DFT (PBEsol) predicts that the (001) surface of Sr2Nb5O9 (P4/mmm) has a γ$_{surf}$ of 1.08 J m-2.
DFT (PBEsol) gives the (110) face of Y-Pd-Al compound Y$_4$Pd$_3$Al$_{16}$ (P4/mmm, no. 123) a γ$_{surf}$ of 1.43 J m-2.
r2SCAN meta-GGA gives the (213) face of rubidium osmium oxide Rb$_2$OsO$_5$ (I4mm, no. 107) a γ$_{surf}$ of 0.14 J m-2.
r2SCAN+rVV10 gives the (010) face of yttrium calcium oxyborate (Ca$_4$YO(BO$_3$)$_3$) (Cm, no. 8) a γ$_{surf}$ of 2.39 J m-2.
r2SCAN meta-GGA gives the (221) surface of SrAg4Cd (Cmmm) a γ$_{surf}$ of 0.81 J m-2.
r2SCAN meta-GGA predicts that the (110) face of Ag$_2$In$_2$SeS$_3$ (C2, no. 5) has a γ$_{surf}$ of 0.40 J m-2.
r2SCAN meta-GGA gives the (101) face of yavapaiite-type BaGe(PO$_4$)$_2$ (C2/m, no. 12) a γ$_{surf}$ of 0.77 J m-2.
r2SCAN meta-GGA gives the (20-21) surface of V4SiC3 (P63/mmc) a γ$_{surf}$ of 2.14 J m-2.
r2SCAN meta-GGA gives the (110) surface of Zn2Te3O8 (C2/c) a γ$_{surf}$ of 0.40 J m-2.
r2SCAN meta-GGA predicts that the (100) face of zirconium molybdenum nitride Zr$_4$MoN$_4$ (I4/m, no. 87) has a γ$_{surf}$ of 2.18 J m-2.
r2SCAN meta-GGA predicts that the (101) surface of NaAgGa6 (P4/mmm) has a γ$_{surf}$ of 0.69 J m-2.
r2SCAN meta-GGA predicts that the (100) face of manganese gallium germanide Mn$_2$GaGe (P2$_1$, no. 4) has a γ$_{surf}$ of 1.08 J m-2.
r2SCAN+rVV10 gives the (021) face of lithium lanthanum titanium oxide LiLa$_3$Ti$_4$O$_{12}$ (Cm, no. 8) a γ$_{surf}$ of 1.53 J m-2.
r2SCAN+rVV10 gives the (10$\bar{2}$) face of HgTeSe$_2$ (P2$_1$, no. 4) a γ$_{surf}$ of 0.29 J m-2.
r2SCAN meta-GGA gives the (02-27) surface of Ba3Lu4O9 (R32) a γ$_{surf}$ of 1.06 J m-2.
r2SCAN meta-GGA predicts that the (110) face of Ca-Cu-Ga compound CaCuGa$_4$ (Cmcm, no. 63) has a γ$_{surf}$ of 0.90 J m-2.
r2SCAN+rVV10 predicts that the (100) face of defect chalcopyrite cadmium gallium telluride (I$\bar{4}$, no. 82) has a γ$_{surf}$ of 0.52 J m-2.
r2SCAN meta-GGA predicts that the (110) face of zinc-blende beryllium telluride has a γ$_{surf}$ of 0.45 J m-2.
r2SCAN meta-GGA gives the (221) face of Ti-Mo-Ir compound Ti$_2$MoIr (Fm$\bar{3}$m, no. 225) a γ$_{surf}$ of 2.91 J m-2.
r2SCAN meta-GGA predicts that the (112) face of Ti-Co-Ga compound TiCoGa$_5$ (P4/mmm, no. 123) (nonmagnetic calculation) has a γ$_{surf}$ of 1.04 J m-2.
r2SCAN meta-GGA gives the (001) face of iron platinum nitride Fe$_7$PtN$_2$ (P4/mmm, no. 123) a γ$_{surf}$ of 1.71 J m-2.
r2SCAN+rVV10 predicts that the (201) face of FeSi-type manganese monosilicide has a γ$_{surf}$ of 2.17 J m-2.
r2SCAN+rVV10 gives the (01$\bar{1}$5) face of thallium tin selenide TlSn$_4$Se$_8$ (R$\bar{3}$m, no. 166) a γ$_{surf}$ of 0.28 J m-2.
r2SCAN meta-GGA predicts that the (0001) face of Y$_{10}$Ge$_3$Bi$_3$ (P$\bar{6}$2m, no. 189) has a γ$_{surf}$ of 0.94 J m-2.